Q: What does r2SCAN ΔSCF give for an O atom (neighbours Ga at 1.89 Å (which has 4 O), Zn at 1.93 Å (3 O), In at 2.24 Å (5 O), In at 2.32 Å (5 O); 3.08 Å from the defect) at an O vacancy with one H 6.0 Å away (charge -1; as H on metal; the missing O was bonded to 1 In and 2 Ga; the metals nearest to the vacant site are In at 2.0 Å, Zn at 2.3 Å, Ga at 2.5 Å, Ga at 3.0 Å and In at 3.1 Å) in amorphous In-Ga-Zn oxide (In:Ga:Zn = 2:3:1) (remark: not checked against measurements; a learned potential made the glass; it may ionize in a larger cell; metals trap two of the electrons, and in HSE06 such forms are almost never as stable as charge +1; without the cell's charged background, about 0.2 eV higher per unit of positive charge)?
A: The O 1s core-level shift (CLS) from the mean O binding energy in the pristine film is 0.83 eV.

Task: estimate the DFT (PBEsol) result for random vacancies on the Co sublattice of dicobalt silicide (Co2Si) (space group Pnma, no. 62) (6.2 per 100 lattice sites, i.e. 9% of the Co sublattice, ferromagnetic initialization).
Answer: ρ 7.47 g cm⁻³ and (V − V_perfect)/V_perfect at equal number of lattice sites (uncertainty ≥ 0.5 pp) -2.2 %